Calculated properties

When a 6-layer stack of BN in Ab Bc Ab Bc Ca Ab stacking (site order: bottom to top, uppercase = anion) is calculated with rev-vdW-DF2 with spin-orbit coupling (remark: not checked against measurements), the mean electrostatic potential at the atomic positions in layer 2 referenced to that in layer 1 (bottom layer counted first) is 157.1 mV, the mean electrostatic potential at the atomic positions in layer 3 referenced to that in layer 2 (bottom layer counted first) is -128.8 mV, the mean electrostatic potential at the atomic positions in layer 4 referenced to that in layer 3 (bottom layer counted first) is 136.5 mV, the mean electrostatic potential at the atomic positions in layer 5 referenced to that in layer 4 (bottom layer counted first) is 139.9 mV and the mean electrostatic potential at the atomic positions in layer 6 referenced to that in layer 5 (bottom layer counted first) is 108.0 mV.
When a 5-layer stack of InSe in AbbA BccB AbbA BccB CaaC stacking (site order: bottom to top, uppercase = anion) is calculated with r²SCAN+rVV10 (remark: not checked against measurements), the mean electrostatic potential at the atomic positions in layer 2 referenced to that in layer 1 (bottom layer counted first) is 12.2 mV, the transferred electron density Δn from layer 1 (lower) to layer 2 (upper) is 0.22 ×10¹² cm⁻², the mean electrostatic potential at the atomic positions in layer 3 referenced to that in layer 2 (bottom layer counted first) is 4.0 mV, the transferred electron density Δn from layer 2 (lower) to layer 3 (upper) is -0.38 ×10¹² cm⁻², the mean electrostatic potential at the atomic positions in layer 4 referenced to that in layer 3 (bottom layer counted first) is -2.3 mV and the transferred electron density Δn from layer 3 (lower) to layer 4 (upper) is 0.34 ×10¹² cm⁻².
When GaS, 4 layers, AbbA CaaC AccA CbbC stacking order (site order: bottom to top, uppercase = anion) is calculated with rev-vdW-DF2 with spin-orbit coupling (remark: not checked against measurements), the mean electrostatic potential at the atomic positions in layer 2 referenced to that in layer 1 (bottom layer counted first) is 26.0 mV, the mean electrostatic potential at the atomic positions in layer 3 referenced to that in layer 2 (bottom layer counted first) is 0.0 mV and the mean electrostatic potential at the atomic positions in layer 4 referenced to that in layer 3 (bottom layer counted first) is -25.9 mV.
When a 6-layer stack of WS2 in AbA BcB AbA BcB CaC AbA stacking (site order: bottom to top, uppercase = anion) is calculated with rev-vdW-DF2 with spin-orbit coupling (remark: not checked against measurements), the mean electrostatic potential at the atomic positions in layer 2 referenced to that in layer 1 (bottom layer counted first) is -50.7 mV, the mean electrostatic potential at the atomic positions in layer 3 referenced to that in layer 2 (bottom layer counted first) is 59.3 mV, the mean electrostatic potential at the atomic positions in layer 4 referenced to that in layer 3 (bottom layer counted first) is -60.2 mV, the mean electrostatic potential at the atomic positions in layer 5 referenced to that in layer 4 (bottom layer counted first) is -60.8 mV and the mean electrostatic potential at the atomic positions in layer 6 referenced to that in layer 5 (bottom layer counted first) is -68.5 mV.
When a 4-layer GaSe stack in AbbA BccB CaaC AccA stacking order (site order: bottom to top, uppercase = anion) is calculated with r²SCAN+rVV10 (remark: not checked against measurements), the mean electrostatic potential at the atomic positions in layer 2 referenced to that in layer 1 (bottom layer counted first) is -10.7 mV, the transferred electron density Δn from layer 1 (lower) to layer 2 (upper) is 0.60 ×10¹² cm⁻², the mean electrostatic potential at the atomic positions in layer 3 referenced to that in layer 2 (bottom layer counted first) is -18.2 mV, the transferred electron density Δn from layer 2 (lower) to layer 3 (upper) is 0.64 ×10¹² cm⁻², the mean electrostatic potential at the atomic positions in layer 4 referenced to that in layer 3 (bottom layer counted first) is -7.0 mV and the transferred electron density Δn from layer 3 (lower) to layer 4 (upper) is 0.02 ×10¹² cm⁻².
When a 3-layer stack of α-In2Se3-type Ga2Se3 (fourfold side up) in AcBbA BaCcB CbAaC stacking (sites lettered from the bottom, anions in capitals) is calculated with LDA (remark: not checked against measurements; rough, as the gap is nearly or fully closed), the mean electrostatic potential at the atomic positions in layer 2 referenced to that in layer 1 (bottom layer counted first) is 473.3 mV and the mean electrostatic potential at the atomic positions in layer 3 referenced to that in layer 2 (bottom layer counted first) is 554.0 mV.